Simulation summary

## ZnO (P63mc) with H on 1.39% of the O sites (5.9×10²⁰ cm⁻³), periodic array of neutral dopants, at the undoped r2SCAN lattice, no spin-orbit coupling
LAK on r²SCAN geometries results
remark: not checked against measurements
no. of mobile electrons per dopant atom: 1

## α-Ga2O3 (R-3c) with F on 4.17% of the O sites (2.6×10²¹ cm⁻³), periodic array of neutral dopants, at the undoped r2SCAN lattice, no spin-orbit coupling
r2SCAN meta-GGA results
remark: not checked against measurements
no. of mobile electrons per dopant atom: 1

## α-Ga2O3 (R-3c) with F on 2.08% of the O sites (1.3×10²¹ cm⁻³), periodic array of neutral dopants, at the undoped r2SCAN lattice, no spin-orbit coupling
TASK on r²SCAN geometries results
remark: not checked against measurements
no. of mobile electrons per dopant atom: 1

## H_O-doped cubic SrTiO3 (Pm-3m) at 2.08% O-site occupancy (1.0×10^21 cm^-3), periodic array of neutral dopants, at the undoped r2SCAN lattice, no spin-orbit coupling
LAK on r²SCAN geometries results
remark: not checked against measurements
no. of mobile electrons per dopant atom: 1

## Pmc21 MgZnO2 doped with 2.6×10^21 cm^-3 In on Mg sites (12.5% substitution), ordered alloy, periodic array of neutral dopants, at the undoped r2SCAN lattice, no spin-orbit coupling
TASK on r²SCAN geometries results
remark: not checked against measurements
no. of mobile electrons per dopant atom: 1

## Ge-substituted InSb (F-43m, 6.25% Ge occupancy on the In site, 9.0×10²⁰ cm⁻³), periodic array of neutral dopants, at the undoped r2SCAN+rVV10 lattice, no spin-orbit coupling
r2SCAN meta-GGA results
remark: not checked against measurements; one dopant per cell can't show mixed charge states
no. of mobile electrons per dopant atom: 1

## In2O3 (Ia-3) with H on 1.04% of the O sites (4.8×10²⁰ cm⁻³), periodic array of neutral dopants, at the undoped r2SCAN lattice, no spin-orbit coupling
LAK on r²SCAN geometries results
remark: not checked against measurements
no. of mobile electrons per dopant atom: 1

## S-substituted InSb (F-43m, 1.56% S occupancy on the Sb site, 2.3×10²⁰ cm⁻³), periodic array of neutral dopants, at the undoped r2SCAN+rVV10 lattice, no spin-orbit coupling
TASK on r²SCAN geometries results
remark: not checked against measurements
no. of mobile electrons per dopant atom: 1

## CdSe:Cl (wurtzite, P63mc) with Cl_Se on 6.25% of the Se sublattice, 1.1×10²¹ cm⁻³, periodic array of neutral dopants, at the undoped r2SCAN+rVV10 lattice, no spin-orbit coupling
r2SCAN meta-GGA results
remark: not checked against measurements
no. of mobile electrons per dopant atom: 1

## R3m InGaZnO4 with 11.1% of the Zn atoms replaced by V (1.4×10²¹ cm⁻³), crystal with Ga and Zn in separate layers, periodic array of neutral dopants, at the undoped r2SCAN lattice, no spin-orbit coupling
TASK on r²SCAN geometries results
remark: not checked against measurements; one dopant per cell can't show mixed charge states
no. of mobile electrons per dopant atom: 1

## InGaZnO4 (R3m) doped with thallium to 7.7×10²⁰ atoms/cm³ (6.25% of the zinc sites), crystal with Ga and Zn in separate layers, periodic array of neutral dopants, at the undoped r2SCAN lattice, no spin-orbit coupling
LAK on r²SCAN geometries results
remark: not checked against measurements; one dopant per cell can't show mixed charge states
no. of mobile electrons per dopant atom: 1

## O_N-doped cubic BN (F-43m) at 6.25% N-site occupancy (5.3×10^21 cm^-3), periodic array of neutral dopants, at the undoped r2SCAN lattice, no spin-orbit coupling
TASK on r²SCAN geometries results
remark: not checked against measurements
no. of mobile electrons per dopant atom: 1

## MgZnO2 (Pmc2₁) containing 6.6×10²⁰ cm⁻³ Si dopants on Zn sites (Si occupancy of 3.12% of the Zn sites), ordered alloy, periodic array of neutral dopants, at the undoped r2SCAN lattice, no spin-orbit coupling
LAK on r²SCAN geometries results
remark: not checked against measurements
no. of mobile electrons per dopant atom: 2

## Te-substituted AlSb (F-43m, 3.12% Te occupancy on the Sb site, 5.4×10²⁰ cm⁻³), periodic array of neutral dopants, at the undoped r2SCAN+rVV10 lattice, no spin-orbit coupling
r2SCAN meta-GGA results
remark: not checked against measurements
no. of mobile electrons per dopant atom: 1

## In2O3 (Ia-3) with Nb on 1.56% of the In sites (4.8×10²⁰ cm⁻³), periodic array of neutral dopants, site beside 6 O, at the undoped r2SCAN lattice, site symmetry 2, no spin-orbit coupling
LAK on r²SCAN geometries results
remark: not checked against measurements
no. of mobile electrons per dopant atom: 2

## MgZnO2 (Pmc2₁) containing 6.6×10²⁰ cm⁻³ Sb dopants on Zn sites (Sb occupancy of 3.12% of the Zn sites), ordered alloy, periodic array of neutral dopants, at the undoped r2SCAN lattice, site symmetry m, no spin-orbit coupling
r2SCAN meta-GGA results
remark: not checked against measurements; another form is close in energy, and other methods may prefer it; one dopant per cell can't show mixed charge states
no. of mobile electrons per dopant atom: 1

## crystalline BAs (F-43m) containing 3.12 C_B impurities per hundred B sites (1.1×10²¹ cm⁻³), periodic array of neutral dopants, at the undoped r2SCAN lattice, no spin-orbit coupling
LAK on r²SCAN geometries results
remark: not checked against measurements; one dopant per cell can't show mixed charge states
no. of mobile electrons per dopant atom: 1

## Sn-substituted BAs (F-43m, 1.56% Sn occupancy on the B site, 5.7×10²⁰ cm⁻³), periodic array of neutral dopants, at the undoped r2SCAN lattice, no spin-orbit coupling
LAK on r²SCAN geometries results
remark: not checked against measurements
no. of mobile electrons per dopant atom: 1

## β-Ga2O3 (C2/m) with Ta on 4.17% of the Ga sites (1.6×10²¹ cm⁻³), periodic array of neutral dopants, site beside 6 O, at the undoped r2SCAN lattice, site symmetry m, no spin-orbit coupling
r2SCAN meta-GGA results
remark: not checked against measurements; one dopant per cell can't show mixed charge states
no. of mobile electrons per dopant atom: 1

## InGaZnO4 (R3m) doped with tungsten to 4.9×10²⁰ atoms/cm³ (4% of the indium sites), crystal with Ga and Zn in separate layers, periodic array of neutral dopants, at the undoped r2SCAN lattice, site symmetry 3m, no spin-orbit coupling
LAK on r²SCAN geometries results
remark: not checked against measurements; one dopant per cell can't show mixed charge states; dopant states pin the Fermi level, so the carrier count is an estimate
no. of mobile electrons per dopant atom: 0.63

## GaAs (F-43m) with Zr on 1.56% of the Ga sites (3.4×10²⁰ cm⁻³), periodic array of neutral dopants, at the undoped r2SCAN lattice, no spin-orbit coupling
r2SCAN meta-GGA results
remark: not checked against measurements; one dopant per cell can't show mixed charge states; dopant states pin the Fermi level, so the carrier count is an estimate
no. of mobile electrons per dopant atom: 0.02

## S_N-doped cubic BN (F-43m) at 6.25% N-site occupancy (5.3×10^21 cm^-3), periodic array of neutral dopants, at the undoped r2SCAN lattice, no spin-orbit coupling
TASK on r²SCAN geometries results
remark: not checked against measurements
no. of mobile electrons per dopant atom: 1